Simulation summary

Task: estimate the HSE06 result for a Cu interstitial defect neighboring a substitutional Ba impurity at the Hf site (Cu(i)–Ba(Hf)) in monoclinic hafnium oxide (No. 14) (minimum-energy configuration at every charge state) (remark: the supercell may bias an open shell's anisotropy; it may have changed its form; not checked against measurements).
Answer: change in defect formation energy at -2% biaxial strain in the (001) plane for charge state 0 940 meV